Simulation summary

Crystal  Space group  System  Method  Remark  Result
Li3(O2)2  P-6m2, no. 187  -  DFT-r2SCAN  -  formation energy -1.3 eV per atom
scandium hafnium sulfide (ScHf3S6)  C2/m, no. 12  -  r2SCAN+rVV10  -  net magnetization 0.0 μ_B/atom
titanium germanide (Ti3Ge)  Pm-3m, no. 221  -  r2SCAN+rVV10  -  mass density 5.67 g cm⁻³; energy relative to competing phases 87 meV per atom; crystal binding energy relative to isolated atoms 5.13 eV per atom; DOS at E_F 0.83 per eV per atom
tantalum molybdenum sulfide (TaMo2S6)  Cmcm, no. 63  -  DFT-r2SCAN  -  formation energy -1.0 eV per atom
CaAg11Al intermetallic  C2/m, no. 12  -  phonons alone in r2SCAN, at 300 K  -  electron mean free path λ (300 K) 14.6 nm
titanium niobium aluminum boride (TiNbAlB6)  P-6m2, no. 187  -  DFT-r2SCAN  -  resistivity ρ at 300 K 15 μΩ·cm
yttrium iron rhodium arsenide (YFe3RhAs12)  P21/m, no. 11  -  DFT-r2SCAN  -  net magnetization 0.0 μ_B/atom
Cd2SeS  P-4m2, no. 115  temperature: 300  DFT-HSE06  -  lattice contribution to the thermal conductivity at 300 K, maximum over all directions (Boltzmann transport, HSE06) 11.81 W/m-K; directionally averaged lattice thermal conductivity κ_L of the isotopically pure crystal at 300 K from the HSE06 phonon BTE 12.06 W/m-K; relative contribution of four-phonon processes to the scattering of heat-carrying modes at 300 K, from the Boltzmann transport equation with HSE06 32.9 %; phonon mean free path at 50% cumulative lattice thermal conductivity at 300 K (BTE, HSE06) 349.5 nm; lattice thermal conductivity along the a axis at 300 K from the Boltzmann transport equation with HSE06 11.81 W/m-K; κ_ph,b (300 K, HSE06 BTE) 11.81 W/m-K
sodium calcium lanthanum nitride (Na3CaLaN)  P3m1, no. 156  (0001) face  r2SCAN+rVV10  -  surface energy 0.4 J/m^2
ZnGaON  P3m1, no. 156  temperature: 300, grain: 20  Boltzmann equation in PET-MAD, on a structure that the potential relaxed and DFT didn't  -  mean LTC at 300 K (phonon Boltzmann equation, machine-learned force field) 72.85 W/m-K; phonon thermal conductivity in the direction of highest conductivity at 300 K from Boltzmann transport calculations with an ML potential 76.70 W/m-K; lattice thermal conductivity along the least conductive direction at 300 K (BTE, machine-learned potential) 65.16 W/m-K; κ_L,max/κ_L,min at 300 K (MLIP, BTE) 1.18; directionally averaged lattice thermal conductivity κ_L of the isotopically pure crystal at 300 K from the phonon BTE with an ML potential 79.57 W/m-K; MLIP-predicted mean relative line width of the phonon modes at 300 K from the Peierls-Boltzmann equation 0.70 %
Tl3In3Se2S4  C2/m, no. 12  -  DFT-r2SCAN  -  mass density 6.82 g cm⁻³; energy relative to competing phases 14 meV per atom; crystal binding energy relative to isolated atoms 3.21 eV per atom
CrTaO4  P2/m  -  r2SCAN+U  the magnetic order is undecided  max. atomic moment 2.48 μB; μ_0M 0.30 T; energy advantage of parallel spin alignment over the best alternative arrangement -1 meV per magnetic atom
Sc4ZrAu5 intermetallic  C2/m, no. 12  (1 1 1) face  DFT-r2SCAN  perhaps lowered by a distortion  surface energy 1.3 J/m^2
copper palladium oxide (CuPdO2)  I4122, no. 98  -  r2SCAN+U  -  net magnetization 0.0 μ_B/atom
Ho2Mg3Ga6Al9  R-3m  -  DFT-r2SCAN  -  bulk modulus K 72 GPa
Cr2SiO5  P-1, no. 2  temperature: 600  DFT-r2SCAN  -  fractional four-phonon contribution to the inverse lifetime of heat-carrying phonons at 600 K from Boltzmann transport theory at the r2SCAN level 3.8 %; phonon MFP at 50% of cumulative κ_L at 600 K from the Boltzmann transport equation with r2SCAN 63.0 nm
barium calcium cadmium phosphide (BaCa2Cd6P6)  P-31m, no. 162  -  r2SCAN, over all directions  -  electron effective mass m* 0.15 m_0
titanium cadmium carbide (Ti7Cd3C4)  R-3m, no. 166  -  DFT-r2SCAN  -  mass density 6.02 g cm⁻³; energy relative to competing phases -2 meV per atom
AgAl3As2Se2  P-4m2, no. 115  -  Boltzmann equation in the hybrid HSE06  -  coherence fraction κ_C/κ_L at 300 K (HSE06, BTE) 3.51 %; highest-to-lowest directional ratio of lattice thermal conductivity κ_l at 300 K obtained by solving the BTE with HSE06 3.20; phonon thermal conductivity κ_ph in the direction where it is lowest, from the Boltzmann equation with HSE06 at 300 K 1.29 W/m-K; average phonon broadening relative to mode frequency at 300 K from the BTE with the HSE06 hybrid functional 2.21 %; mean phonon thermal conductivity at 300 K from Boltzmann transport with the HSE06 hybrid functional 3.18 W/m-K; average lattice thermal conductivity at 300 K for a grain size of 50 nm (HSE06) 2 W/m-K
lithium copper vanadium sulfide (Li2CuVS4)  Pma2, no. 28  -  Boltzmann equation in r2SCAN  -  relative coherence contribution to the lattice thermal conductivity at 300 K (BTE, r2SCAN) 4.97 %; maximum-to-minimum directional phonon thermal conductivity ratio at 300 K from the r²SCAN functional 1.6; r2SCAN phonon thermal conductivity κ_ph in the direction of poorest heat conduction at 300 K 1.76 W/m-K; r2SCAN average phonon linewidth-to-frequency ratio at 300 K 2.9 %; isotropic average of the lattice thermal conductivity tensor at 300 K (Boltzmann transport, r2SCAN meta-GGA) 2.29 W/m-K
BiPo2Te3  Cmcm  -  r2SCAN, intrinsic part, bands filled at 300 K  -  spin Hall conductivity (r2SCAN) 356 ħ/e S/cm; r2SCAN spin Hall conductivity with spin polarization parallel to the spin current 271 ħ/e S/cm
lithium indium oxide (Li2InO)  P-3m1, no. 164  (0001) face  DFT-r2SCAN  -  surface energy 0.1 J/m^2
ruthenium iridium oxide (RuIr2O6)  P42/mnm, no. 136  -  DFT-r2SCAN  -  bulk modulus K 284 GPa
Be4SeO7  P63mc, no. 186  -  DFT-r2SCAN  -  mass density 3.73 g cm⁻³; energy relative to competing phases 90 meV per atom; crystal binding energy relative to isolated atoms 5.25 eV per atom